Computed values

- Nb5Sb (space group Cmmm, orthorhombic): DFT (r2SCAN) width of hyperbolic range 0.00 eV, mean interband ε2 from 800 to 2500 nm 51
- V2Rh9Ir (space group P4/mmm, tetragonal): DFT (r2SCAN) width of hyperbolic range 0.00 eV, mean interband ε2 from 800 to 2500 nm 97
- Ti5NiPd4 (space group P4/mmm, tetragonal): DFT (r2SCAN) width of hyperbolic range 0.00 eV, mean interband ε2 from 800 to 2500 nm 40
- Ba2Au3GaGe4 (space group P-4m2, tetragonal): DFT (r2SCAN) width of hyperbolic range 0.00 eV, mean interband ε2 from 800 to 2500 nm 30
- Sc4HfN4 (space group I4/m, tetragonal): DFT (r2SCAN) width of hyperbolic range 0.00 eV, mean interband ε2 from 800 to 2500 nm 16
- VPdB (space group Cmcm, orthorhombic): DFT (r2SCAN) width of hyperbolic range 0.00 eV, mean interband ε2 from 800 to 2500 nm 36
- La2Rh3AuGa4 (space group P-4m2, tetragonal): DFT (r2SCAN) width of hyperbolic range 0.00 eV, mean interband ε2 from 800 to 2500 nm 36
- HfCu4Be (space group R3m, rhombohedral): DFT (r2SCAN) width of hyperbolic range 0.00 eV, mean interband ε2 from 800 to 2500 nm 43
- CaSn2Sb (space group P4/mmm, tetragonal): r2SCAN+rVV10 width of hyperbolic range 0.00 eV, mean interband ε2 from 800 to 2500 nm 60
- Co6AlGe (space group P4/mmm, tetragonal): DFT (r2SCAN) width of hyperbolic range 0.00 eV, mean interband ε2 from 800 to 2500 nm 32
- MgZn3 (space group R-3m): DFT (r2SCAN) width of hyperbolic range 0.00 eV, mean interband ε2 from 800 to 2500 nm 65
- ordered ScGa0.2Al0.8 (space group P4/mmm, tetragonal): DFT (r2SCAN) width of hyperbolic range 0.00 eV, mean interband ε2 from 800 to 2500 nm 22
- CaNiZn (space group Imma, orthorhombic): DFT (r2SCAN) width of hyperbolic range 0.00 eV, mean interband ε2 from 800 to 2500 nm 33
- La2RhCuAs2O2 (space group P-4m2, tetragonal): DFT (r2SCAN) width of hyperbolic range 1.20 eV, mean interband ε2 from 800 to 2500 nm 4.7
- La3Ru3Zn8 (space group Immm, orthorhombic): DFT (r2SCAN) width of hyperbolic range 0.00 eV, mean interband ε2 from 800 to 2500 nm 48
- Hf3GeN2 (space group P6_3/mmc, hexagonal): DFT (r2SCAN) width of hyperbolic range 0.00 eV, mean interband ε2 from 800 to 2500 nm 43